- MoCo2, thin (001)-oriented layer, thickness ≈ 8 Å, indexed as {0001} in the underlying hexagonal cell, Al substituted for the outermost Co: HISS net magnetic moment μ 0.61 μ_B/atom
- VTe4, substitutional Mn on the vanadium site (Mn_{V}) in a sheet, 1 out of 4: DFT-PBEsol (remark: doubtful: the moment doesn't fit the electron count, so bands are partly filled on this k-mesh) total spin magnetic moment of the cell 2.424 μ_B, maximum local spin moment 1.101 μ_B
- Zr2MnRh (space group P4/mmm, #123), (110) slab, 6.8 Å thick: DFT-PBEsol workfunction 4.08 eV
- ordered HfS1.5Se0.5 (space group P3m1, #156), neutral S-on-Se antisite defect (SSe), calculated in a cell of 24 atoms: rSCAN calculated max. energy gap near EF 1.108 eV, calculated occupied-unoccupied gap 1.108 eV
- La2Ru2CGe2 (space group C2/m, #12), substitutional Ca on the La site (CaLa), 1 out of 8: DFT-PBEsol substitution energy E_sub 0.65 eV
- MgPbSnS3 (space group P3m1, #156): DFT-HSE06 calculated max. energy gap near EF 0.398 eV, calculated occupied-unoccupied gap 0.398 eV
- Sc4SnC2Se (space group P-6m2, #187), neutral Se-on-Sn antisite defect (SeSn), calculated in a cell of 32 atoms: DFT-HSE06 DOS within ~0.4 eV of EF 0.145 states/eV per atom
- Al6PAs5 (space group C222, #21), neutral vacancy on the Al sublattice (VAl) (next to 4 As), calculated in a cell of 48 atoms: TASK total spin magnetic moment of the cell 2.995 μ_B, maximum local spin moment 0.328 μ_B